DFT results

1. PrHoS3 (Cmcm): r²SCAN (remark: 4f levels left out) energy above hull 0.0 meV/atom, density 5.58 g/cm³
2. Sr3InP3 (Cmce): r2SCAN+rVV10 shifted to the HSE06 gap theoretical onset above band gap 0.44 eV, onset of direct absorption at 10 per μm 2.54 eV, direct absorption at 589 nm 2.1 per μm, efficiency of an ideal solar cell 0.5 μm thick by direct absorption 19.4 %